First-principles data

Formula  Symmetry  Functional  Result
Eu3P6O6N8  No. 147  DFT (r2SCAN)  DOS effective mass m_d* of the conduction band 0.53 m₀; effective density of states for electrons at T = 300 K 9.8e+18 cm⁻³; separation between the lowest conduction band and the next one of the same spin 0.56 eV; energy separation to the opposite-spin conduction band minimum 0.42 eV; density-of-states mass m_d* for holes 19 m₀; effective valence band density of states (300 K) 2.1e+21 cm⁻³
LaZn2PN4  No. 121  DFT (r2SCAN)  DOS effective mass m_d* of the conduction band 0.34 m₀; effective density of states for electrons at T = 300 K 4.9e+18 cm⁻³; spacing of the two lowest CBs 1.47 eV; hole effective mass 0.89 m₀; density-of-states mass m_d* for holes 1.4 m₀; effective valence band density of states (300 K) 4.1e+19 cm⁻³
Pb4O2SBr2  No. 12  r2SCAN+rVV10  DOS effective mass m_d* of the conduction band 0.30 m₀; effective density of states for electrons at T = 300 K 4.2e+18 cm⁻³; spacing of the two lowest CBs 1.14 eV; hole effective mass 1.2 m₀; density-of-states mass m_d* for holes 2.4 m₀; effective valence band density of states (300 K) 9.4e+19 cm⁻³
Tl2Ca2O5  No. 36  DFT (r2SCAN)  DOS effective mass m_d* of the conduction band 0.36 m₀; effective density of states for electrons at T = 300 K 5.4e+18 cm⁻³; spacing of the two lowest CBs 0.92 eV; hole effective mass 2.7 m₀; density-of-states mass m_d* for holes 5.2 m₀; effective valence band density of states (300 K) 3e+20 cm⁻³
SrCrThN4  No. 11  DFT (r2SCAN)  DOS effective mass m_d* of the conduction band 3.2 m₀; effective density of states for electrons at T = 300 K 1.4e+20 cm⁻³; spacing of the two lowest CBs 0.24 eV; hole effective mass 2.2 m₀; density-of-states mass m_d* for holes 7.3 m₀; effective valence band density of states (300 K) 4.9e+20 cm⁻³
RbAgAl2Cl8  No. 147  r2SCAN+rVV10  DOS effective mass m_d* of the conduction band 0.47 m₀; effective density of states for electrons at T = 300 K 8e+18 cm⁻³; spacing of the two lowest CBs 1.69 eV; hole effective mass 7.6 m₀; density-of-states mass m_d* for holes 12 m₀; effective valence band density of states (300 K) 1.1e+21 cm⁻³
Cs2Al2O(OH)6  No. 41  DFT (r2SCAN)  DOS effective mass m_d* of the conduction band 0.44 m₀; effective density of states for electrons at T = 300 K 7.4e+18 cm⁻³; spacing of the two lowest CBs 1.36 eV; hole effective mass 22 m₀; density-of-states mass m_d* for holes 18 m₀; effective valence band density of states (300 K) 1.8e+21 cm⁻³
Rb3KAu2H6  P-3m1  DFT (r2SCAN)  DOS effective mass m_d* of the conduction band 1.9 m₀; effective density of states for electrons at T = 300 K 6.7e+19 cm⁻³; spacing of the two lowest CBs 0.91 eV; hole effective mass 4.3 m₀; density-of-states mass m_d* for holes 8.4 m₀; effective valence band density of states (300 K) 6.1e+20 cm⁻³